Computed values

We ran PBEsol ΔSCF on r2SCAN geometries on an O atom (bonded to 3 Hf at 2.05 to 2.09 Å; 4.1 Å into the amorphous HfO2 from the electrode's outer plane) in a stack of amorphous HfO2 layer between (001)-oriented TiN electrodes with an additional 5.2 oxygen atoms per square nanometre (remark: atoms' shifts narrowly missed their lab check; one small model of the interface; the stack has a lower, rebuilt form; the shift's zero is unsure by a few tenths of an eV) and found that its O 1s XPS chemical shift referenced to the average binding energy of amorphous HfO2 sites 3 to 5.5 Å from the metal is -0.12 eV, its initial-state contribution to the O 1s core-level shift relative to the mean line in the amorphous HfO2 at 3 to 5.5 Å from the metal is -0.10 eV and its ΔBE(O 1s) from final-state screening (vs. a-HfO2 average at 3–5.5 Å from the metal) is -0.02 eV.
When the aqueous reaction H2O + [PH(O)2(OPH(O)(OH))]⁻ → PH(O)(OH)2 + [PH(O)2(OH)]⁻ (non-ionized species at 1 mol·L⁻¹ in pure water, solvent not modeled explicitly) is calculated with LC-ωPBE-D3(BJ)/SMD//B3LYP-D4 (remark: checked against only a few measurements), the ΔG_rxn at 25 °C is 0.1 kJ mol⁻¹.
We ran PBEsol on r2SCAN geometries on vacancy-assisted Au migration in NiAl (nickel monoaluminide) [Pm-3m] (Ni sublattice, paired with V_Ni, rich limits at the elemental references or the onset of spontaneous vacancy formation, other compounds not considered) (remark: the same calculation in r2SCAN missed its lab check; an upper bound; diffusion in real samples may be far faster) and found that its Ni-rich activation energy for diffusion via equilibrium vacancies is 3.66 eV and its Al-rich activation energy for diffusion via equilibrium vacancies is 2.54 eV.
When interstitial Si in In3AlAs4 [P-43m] (an ordered alloy) is calculated with DFT-HSE06 (remark: a charge may not be stable; a lower state may be missing; the guest may have taken a host atom's site; spin-orbit coupling matters here, and is left out; this method missed its lab check), the (4+/2+) level relative to the valence band maximum is 0.20 eV and the (4+/2+) level's depth below the conduction band minimum is 0.84 eV.
When a single Ir adatom at a B step (with a triangular microfacet), with Zn in every second site of its edge, of Ir(111) is calculated with RPBE (remark: the adatom is metastable, as it's lower once it enters or rearranges the surface; the added element's arrangement is assumed), the step-foot site energy referenced to the terrace is -0.769 eV.
We ran LAK on r2SCAN geometries on a Ga atom (neighbours O at 1.83, 1.83 and 1.87 Å; nearest metal Ga at 2.82 Å; 2.0 Å from the defect) with the most spin in its sphere at an O vacancy holding one H (charge 0; as H on metal; the missing O was bonded to 3 Ga; nearest metals Ga at 1.7 Å, Ga at 2.0 Å, Ga at 2.2 Å, Ga at 3.0 Å and Ga at 3.4 Å) in a-Ga2O3 (remark: not checked against measurements; a learned potential made the glass; the isotropic part lacks core polarization; this form is never the stable one in HSE06) and found that its a_iso for ⁶⁹Ga is 1478 MHz, its ⁶⁹Ga principal hyperfine coupling (smallest in magnitude) is 1417 MHz, its ⁶⁹Ga hyperfine principal value (intermediate in magnitude) is 1422 MHz and its ⁶⁹Ga hyperfine principal value (largest in magnitude) is 1595 MHz.
When an adlayer of BH on Pt(111) (1.29 nm² cell) is calculated with r2SCAN+rVV10//rev-vdW-DF2, the E_form per adsorbate (mean, 0.8 nm⁻², reference states BH3(g), H2(g)) is -2.52 eV, the E_form per adsorbate (mean, 2.3 nm⁻², reference states BH3(g), H2(g)) is -2.48 eV, the E_form per adsorbate (mean, 4.7 nm⁻², reference states BH3(g), H2(g)) is -2.39 eV, the E_form per adsorbate (mean, 7.0 nm⁻², reference states BH3(g), H2(g)) is -2.31 eV, the E_form per adsorbate (mean, 9.3 nm⁻², reference states BH3(g), H2(g)) is -2.20 eV and the E_form per adsorbate (mean, 11.7 nm⁻², reference states BH3(g), H2(g)) is -2.08 eV.
When a zero-bias MIM junction of FE Hf0.5Zr0.5O2(001) (Pca2_1) with Mo(110) on both sides (8 cation planes thick, ordered alloy, bcc Mo strained to fit the film, single domain, polarization counted from cubic fluorite, with Si in place of all the outermost cations at its top interface, polarized toward the top interface, planes counted from the interface that the polarization points away from) is calculated with r2SCAN+rVV10 (remark: not checked against measurements; an interface reacted), the g(EF) for cation layer 7 is 0.011 per eV per cation and the g(EF) for cation layer 8 is 0.034 per eV per cation.
We ran PBE0-D3(BJ) on the gas-phase reaction YCl3(NH3) → YCl3 + NH3 and found that its Y-N internuclear distance to the outgoing ligand in the undissociated reactant is 2.421 angstrom, its overall Wiberg-Mayer bond order between the leaving ligand and the rest of the complex is 0.42, its compliance-based force constant of the bond that breaks is 94 N/m, its Σq_Bader over the atoms of the leaving ligand, reactant state is 0.09 e and its electronic dissociation energy with fragments kept at their geometries in the reactant is 153 kJ mol⁻¹.
We ran r2SCAN ΔSCF on r2SCAN+rVV10 geometries on a C atom (in C5H9N2, which has no bond to the surface; bonded to H, C and N; one of 2 alike) of reacted 1,3-dimethylimidazol-2-ylidene (turned into C5H9N2 (with H from the slab, with no bond to the surface)) on TiN(111), with a full layer of O in the places of the next N, and H on one O in three (coverage 1.08 per nm²) (remark: not checked against measurements; an idealized termination; other products may be lower) and found that its initial-state part of the C 1s shift (relative to C bonded to H, C and N in gaseous IMe, after adding the adsorbate-free surface's work function) is 2.01 eV.
When a freestanding 0.75-nm-diameter nanowire oriented along the [2-1-10] direction of TaN (tantalum(III) nitride) [P-6m2] (12 atoms per unit cell, composition Ta6N6) is calculated with PBEsol on rescaled r2SCAN geometries (remark: this method missed its lab check on elements' work functions), the WF is 4.53 eV.
When a 5-layer stack of BN in Ab Bc Ab Bc Cb stacking (sites labeled bottom to top, uppercase for anions and lowercase for cations) is calculated with HSE06 on r2SCAN+rVV10 geometries (remark: not checked against measurements), the V_2 − V_1 (mean electrostatic potential at each layer's atoms, layers numbered from the bottom) is 129.6 mV, the V_3 − V_2 (mean electrostatic potential at each layer's atoms, layers numbered from the bottom) is -110.1 mV, the V_4 − V_3 (mean electrostatic potential at each layer's atoms, layers numbered from the bottom) is 112.6 mV and the V_5 − V_4 (mean electrostatic potential at each layer's atoms, layers numbered from the bottom) is -18.7 mV.